GaN(10-10) whose top Ga and N atoms carry one NH2 and one H respectively, after F has displaced 1.0 NH2 per nm², lateral cell area of 0.99 nm² by r²SCAN+rVV10 → mean QTAIM (Bader) atomic charge in the starting surface, surface Ga subsequently bonded to 1 added F 1.69 e, average Bader charge on surface Ga atoms with 1 added F, after surface modification 1.78 e, mean Ga–N back-bond length before modification, for back bonds that stay intact, surface Ga bonded to 1 of the added F 1.955 angstrom, final mean length of surviving Ga–N back bonds at surface Ga coordinated by 1 added F 1.925 angstrom
pristine (001) facet of m-HfO2, surface Hf atom (bonded to 6 O; 0.9 Å below the adsorbate-free surface's top heavy atom) beside intact adsorbed BCl3, areal coverage of 0.95 per square nanometer by HSE06 ΔSCF on r²SCAN+rVV10 geometries (remark: its lab check passed, but had no case like this; the surface is metastable, as it has a lower form; at best metastable, as a reacted form is lower; a bond of the surface opens; less sure for a transition metal in a compound) → E_B(Hf 4f7/2) − E_B(substrate Hf 4f7/2) -0.01 eV